Computed values

Task: estimate the r²SCAN result for NiRhSn4 [P4/mmm].
Answer: DOS at the Fermi level 0.38 per eV per atom

Task: estimate the r²SCAN result for V$_{6}$NiGa [Pm$\bar{3}$].
Answer: DOS at the Fermi level 1.05 per eV per atom

Q: What does r²SCAN give for Fe$_{5}$Ga$_{3}$Sn$_{2}$ [Cmcm]?
A: The DOS at the Fermi level is 0.49 per eV per atom.

Q: What does r²SCAN give for V$_{12}$WSi$_{3}$ [Pmmm]?
A: The DOS at the Fermi level is 0.93 per eV per atom.

Q: What does r²SCAN give for ScHf$_{5}$Ir$_{6}$ [Immm]?
A: The DOS at the Fermi level is 0.67 per eV per atom.

Task: estimate the r²SCAN result for NbW$_{6}$Mo [P4/mmm].
Answer: DOS at the Fermi level 0.35 per eV per atom

Q: What does r²SCAN give for MnFeAl [Pnma]?
A: The DOS at the Fermi level is 0.37 per eV per atom.

Task: estimate the r²SCAN result for Cu$_{5}$AuZn$_{4}$ [P4/mmm].
Answer: DOS at the Fermi level 0.25 per eV per atom

Task: estimate the r²SCAN result for Ba$_{2}$PtRhN$_{2}$ [Pmmm].
Answer: DOS at the Fermi level 0.31 per eV per atom

Task: estimate the r²SCAN result for Sc2H [Pna21].
Answer: DOS at the Fermi level 0.61 per eV per atom

Task: estimate the r²SCAN result for Ni$_{3}$Te$_{2}$ [R32].
Answer: DOS at the Fermi level 0.39 per eV per atom

Q: What does r²SCAN give for Y$_{2}$Pd$_{3}$Ga$_{5}$ [Ibam]?
A: The DOS at the Fermi level is 0.45 per eV per atom.

Task: estimate the r²SCAN result for SrScPd$_{2}$Al$_{4}$ [Amm2].
Answer: DOS at the Fermi level 0.55 per eV per atom

Task: estimate the r²SCAN result for Ni$_{6}$ZnAl$_{8}$ [R$\bar{3}$].
Answer: DOS at the Fermi level 0.26 per eV per atom

Q: What does r²SCAN+rVV10 give for Y$_{2}$FeCo [R3m]?
A: The DOS at the Fermi level is 0.40 per eV per atom.

Q: What does r²SCAN give for YAg2Al5 [Immm]?
A: The DOS at the Fermi level is 0.27 per eV per atom.

Q: What does r²SCAN give for LaAgZn$_{2}$ [Fm$\bar{3}$m]?
A: The DOS at the Fermi level is 0.37 per eV per atom.

Task: estimate the r²SCAN result for Hf$_{2}$ZnIn [P4/mmm].
Answer: DOS at the Fermi level 0.79 per eV per atom

Q: What does r²SCAN give for FeNi$_{3}$ [P4/mmm]?
A: The DOS at the Fermi level is 1.15 per eV per atom.

Task: estimate the r²SCAN result for La$_{5}$Sc [Cmmm].
Answer: DOS at the Fermi level 1.16 per eV per atom

Q: What does r²SCAN give for Ca$_{2}$Pt$_{6}$BP [Pmmn]?
A: The DOS at the Fermi level is 0.33 per eV per atom.

Q: What does r²SCAN give for LiHfAu [P4/nmm]?
A: The DOS at the Fermi level is 0.57 per eV per atom.

Q: What does r²SCAN give for La$_{2}$GaSi$_{3}$ [Imm2]?
A: The DOS at the Fermi level is 0.36 per eV per atom.

Q: What does r²SCAN give for Sc$_{4}$GaTeSe$_{2}$ [P2/m]?
A: The DOS at the Fermi level is 0.43 per eV per atom.

Task: estimate the r²SCAN result for YMgGa$_{4}$ [Immm].
Answer: DOS at the Fermi level 0.30 per eV per atom

Q: What does r²SCAN give for NaZnSb [P4/nmm]?
A: The DOS at the Fermi level is 0.080 per eV per atom.

Task: estimate the r²SCAN result for Cu2Cr3TiSe8 [R-3m].
Answer: DOS at the Fermi level 0.31 per eV per atom

Task: estimate the r²SCAN result for La$_{3}$Pd$_{4}$Al$_{7}$ [C2/m].
Answer: DOS at the Fermi level 0.45 per eV per atom

Q: What does r²SCAN give for Nb$_{4}$SiC$_{2}$As [P$\bar{6}$m2]?
A: The DOS at the Fermi level is 0.30 per eV per atom.

Task: estimate the r²SCAN result for Sr2Zn3Ga2 [C2/m].
Answer: DOS at the Fermi level 0.58 per eV per atom

Task: estimate the r²SCAN result for ScPd$_{6}$Pt [P4/mmm].
Answer: DOS at the Fermi level 1.00 per eV per atom

Q: What does r²SCAN give for Hf2AuC [R-3m]?
A: The DOS at the Fermi level is 0.47 per eV per atom.